Calculated properties

DFT-PBEsol predicts that the CsCl-type NiAl(110) / 3.4 O atoms per nm² / CsCl-type NiAl(110) junction (listed from the bottom up, close-packed rows parallel) (remark: the same calculation in r2SCAN missed its lab check; an idealized interface) has a W_sep,min of 3.02 J/m2. DFT-PBEsol predicts that the symmetric Σ59 [1-10] (553) tilt grain boundary of fcc-Au (remark: not checked against measurements) has a W_sep (work of separation) of 1.67 J/m2. DFT-PBEsol predicts that the Σ85 (920)[001] symmetric tilt grain boundary in fcc Cu (remark: not checked against measurements) has a W_sep (work of separation) of 2.91 J/m2. RPBE gives the fcc Ir(111)/F (12.1 atoms/nm²)/fcc Ir(111) interface (listed from the bottom up, close-packed rows parallel, the two leads twinned) (remark: the same calculation in r2SCAN missed its lab check; an idealized interface) a W_sep,min of 0.44 J/m2. DFT-r2SCAN predicts that the hcp Ru(0001) / 3.5 C atoms per nm² / hcp Ru(0001) junction (listed from the bottom up, close-packed rows parallel) (remark: this method missed its lab check; an idealized interface) has a W_sep,min of 4.97 J/m2. DFT-r2SCAN gives the Σ13 (431)[-111] symmetric tilt grain boundary in fluorite CoSi2 (remark: not checked against measurements; may include another fault beside the boundary; a lower structure may exist) a W_sep (work of separation) of 2.92 J/m2. DFT-PBEsol predicts that the Σ15 (5-12)[11-2] symmetric tilt grain boundary in fluorite NiSi2 (remark: not checked against measurements) has a W_sep (work of separation) of 2.30 J/m2. RPBE gives the Σ51 (117)[1-10] symmetric tilt grain boundary in rock-salt TiC (remark: not checked against measurements) a W_sep (work of separation) of 1.96 J/m2. DFT-r2SCAN predicts that the L12 Al3Sc(111) / 27.7 O atoms per nm² / L12 Al3Sc(111) junction (listed from the bottom up, close-packed rows parallel, the two leads aligned) (remark: this method missed its lab check; an idealized interface; the parted faces rebuild; a lower structure may exist) has a W_sep,min of 2.27 J/m2. DFT-r2SCAN gives the twin boundary with (311) boundary plane in WSi2 (C11b structure) (remark: not checked against measurements) a W_sep (work of separation) of 3.29 J/m2. DFT-PBEsol gives the Σ99 (557)[1-10] symmetric tilt grain boundary in fcc Al (remark: not checked against measurements) a W_sep (work of separation) of 1.67 J/m2. DFT-r2SCAN gives the bcc Mo(110) / 12.5 Si atoms per nm² / bcc Mo(110) junction (listed from the bottom up, close-packed rows parallel) (remark: this method missed its lab check; an idealized interface; the parted faces rebuild; a lower structure may exist) a W_sep,min of 3.55 J/m2. DFT-r2SCAN gives (22-43)[1-100] symmetric tilt grain boundary in hcp Ti (remark: not checked against measurements; r2SCAN puts another bulk phase lower; the boundary is a wide layer) a W_sep (work of separation) of 3.60 J/m2. DFT-r2SCAN gives a twin boundary on the (30-34) plane of WC-structure WC (remark: not checked against measurements; a lower structure may exist) a W_sep (work of separation) of 5.29 J/m2. DFT-r2SCAN predicts that the TiO2 (rutile) (201)[010] STGB (remark: not checked against measurements; may depend on the cell's size) has a W_sep (work of separation) of 1.21 J/m2. DFT-PBEsol gives the (021) TB in MnP-type NiSi (remark: not checked against measurements) a W_sep (work of separation) of 3.40 J/m2. DFT-r2SCAN gives the Σ27 (115)[1-10] symmetric tilt grain boundary in diamond-cubic Ge (remark: not checked against measurements) a W_sep (work of separation) of 1.81 J/m2. DFT-PBEsol gives the (21-34)-twin boundary in A3-structured Os (remark: not checked against measurements) a W_sep (work of separation) of 5.97 J/m2. DFT-r2SCAN predicts that the Σ17 (223)/[1-10] symmetric tilt GB in B1-HfN (remark: not checked against measurements; a lower structure may exist; the cut leaves faces that lie above the crystal's plain ones; may depend on the cell's size) has a W_sep (work of separation) of 3.75 J/m2. RPBE gives the fcc Rh(001)/C (6.9 atoms/nm²)/fcc Rh(001) interface (stack given from the bottom upwards, close-packed rows aligned) (remark: the same calculation in r2SCAN missed its lab check; an idealized interface) a W_sep,min of 2.99 J/m2. DFT-r2SCAN predicts that the Σ41 (540)[001] symmetric tilt grain boundary in fcc Ag (remark: not checked against measurements; a lower structure may exist; may depend on the cell's size) has a W_sep (work of separation) of 1.88 J/m2. DFT-PBEsol gives a junction of two C2/m-phase CuAl(010) electrodes with interfacial Cl at an areal density of 7.4 atoms nm⁻² (stack given from the bottom upwards, close-packed rows aligned) (remark: the same calculation in r2SCAN missed its lab check; an idealized interface; the parted faces rebuild; a small or negative work is unsure; a lower structure may exist) a W_sep,min of 0.13 J/m2. DFT-r2SCAN predicts that the bcc Mo(110) / 7.2 Cl atoms per nm² / hcp Ru(0001) junction (listed from the bottom up, matched at 14:15 surface cells, strained by up to 1.4%, each crystal's close-packed rows turned from the last one's by 11°) (remark: this method missed its lab check; an idealized interface; a lower structure may exist) has a W_sep,min of 2.04 J/m2. DFT-PBEsol predicts that the Σ3(22-1)/(001)[1-10] asymmetric tilt GB in diamond cubic Si (remark: not checked against measurements) has a W_sep (work of separation) of 2.47 J/m2.